Calculated properties

HSE06 run on Mn3AgN (P-4m2), neutral N antisite on the Ag site, 30-site supercell finished: average DOS within approximately ±0.4 eV of the Fermi level = 0.272 states/eV per atom, spin polarization near EF = -4.48 %, total spin magnetic moment of the cell = 0.305 μ_B, highest spin magnetic moment among all atomic sites = 3.863 μ_B
HSE06 run on hexagonal BaGa2Pd3 (P6/mmm, No. 191) finished: average DOS within approximately ±0.4 eV of the Fermi level = 0.245 states/eV per atom